First-principles data

Compound	Symmetry	Functional	Voigt–Reuss–Hill shear modulus [GPa]	Young's modulus (Voigt–Reuss–Hill average) [GPa]	Stiffness matrix element C11 [GPa]	Stiffness matrix element C12 [GPa]	Stiffness matrix element C13 [GPa]
MgSrS₂O₈	R-3, #148	DFT-PBEsol	38.48	95.40	126.9	39.21	38.02